{"formula": "intermetallic PdNi2Sn4", "sg": "R-3m", "case": "P = 8 GPa", "xc": "HSE06", "density of states within about 0.2 eV of the Fermi level [states/eV per atom]": 0.250}
{"formula": "intermetallic RhCu2In", "sg": "P4/mmm", "xc": "r2SCAN", "density of states within about 0.2 eV of the Fermi level [states/eV per atom]": 0.234, "mean Fermi velocity [10⁵ m/s]": 6.985}
{"formula": "intermetallic LaAg2Al2", "sg": "I4/mmm", "case": "biaxially strained by +1.5% in the (110) plane", "xc": "r2SCAN+SOC", "density of states within about 0.2 eV of the Fermi level [states/eV per atom]": 0.589, "energy relative to the unstrained cell [meV/atom]": 3.482, "mean in-plane stress, positive in tension [GPa]": 1.665}
{"formula": "intermetallic Ta2MnVPt4", "sg": "Cmmm", "xc": "PBEsol+SOC", "density of states within about 0.2 eV of the Fermi level [states/eV per atom]": 0.690, "largest spin moment on one atom [μB]": 2.802, "largest orbital moment on one atom, in size [μB]": 0.028}
{"formula": "intermetallic Ba2MgIn3", "sg": "Cm", "case": "biaxially strained by +1.5% in the (001) plane", "xc": "PBEsol", "density of states within about 0.2 eV of the Fermi level [states/eV per atom]": 0.579, "energy relative to the unstrained cell [meV/atom]": 3.159, "mean in-plane stress, positive in tension [GPa]": 1.006}
{"formula": "delta-WN", "xc": "r2SCAN+rVV10", "density of states within about 0.2 eV of the Fermi level [states/eV per atom]": 0.490, "mean Fermi velocity [10⁵ m/s]": 7.419}
{"formula": "TaTi4VC3 (tantalum titanium vanadium carbide)", "sg": "P3m1", "xc": "HSE06", "density of states within about 0.2 eV of the Fermi level [states/eV per atom]": 0.370, "spin polarisation near the Fermi level [%]": 19.97, "largest spin moment on one atom [μB]": 0.466}
{"formula": "intermetallic Ir2CoNi", "sg": "C2/m", "case": "ε_[100] = +0.75%, uniaxial", "xc": "HSE06", "density of states within about 0.2 eV of the Fermi level [states/eV per atom]": 0.410, "spin polarisation near the Fermi level [%]": -23.57, "largest spin moment on one atom [μB]": 2.394, "energy relative to the unstrained cell [meV/atom]": 1.014, "uniaxial stress, positive in tension [GPa]": 3.184}